DFT results

compound & symmetry & case & method & result & lab value \\
\hline
B1 PbS & - & - & DFT-PBE & arithmetic mean of the Voigt and Reuss shear moduli 29.68 GPa; VRH-averaged elastic modulus E 74.91 GPa; c$_{11}$ 122.5 GPa; c$_{12}$ 17.49 GPa; c$_{44}$ 19.87 GPa; ν$_{H}$ 0.262 & shear modulus = 33 GPa (cubic, polycrystal, 293 K), Young's modulus = 83.3 GPa (galena), C11 = 126.1 GPa (rock salt, 300 K), C12 = 29.8 GPa (cubic), C44 = 25 GPa (galena, single crystal, 298 K), Poisson's ratio = 0.27 (polycrystal) \\
low quartz (SiO$_{2}$) & - & (0001) facet, film 10.9 angstroms in thickness & LAK & electron affinity (EA) 4.30 eV & SiO2 (amorphous): electron affinity = 0.9 eV (300 K, approximate) \\
Nb$_{2}$TiC$_{3}$ & Immm, no. 71 & - & PET-OMat-S (machine-learned potential) & wavenumber of the lowest-lying optical phonon at the Brillouin zone centre (negative if imaginary) 168.2 cm^-1 & - \\
ordered Ge$_{0.5}$Si$_{0.5}$O$_{2}$ & Cc, no. 9 & Al dopant on a Si site, 25% Al-doped & DFT (LDA) & total magnetization of the cell 1 Bohr magnetons; maximum site-projected spin moment 0.126 Bohr magnetons & - \\